rutile SnO₂, Mg_Sn center, in the q = -2 charge state / r²SCAN (remark: such values missed their lab check, which had only other elements) / Sn 3d ΔBE (initial state, defective minus perfect crystal, 2-atom average at 3.1 Å from the defect center) -0.96 eV / Sn 3d ΔBE (initial state, defective minus perfect crystal, 3-atom average at 3.7 Å from the defect center) -0.74 eV